First-principles data

| Formula | Case | Functional | Remark | Energy of the solute at its most stable segregation site minus that on a substitutional site in bulk CuAl₂ [eV] |
|---|---|---|---|---|
| Zn substituting for Al at the (101)[010] symmetric tilt grain boundary in θ-CuAl2 | one solute atom per 0.92 nm² | DFT (PBEsol) | not checked against measurements; a lower structure of the clean boundary exists | -0.23 |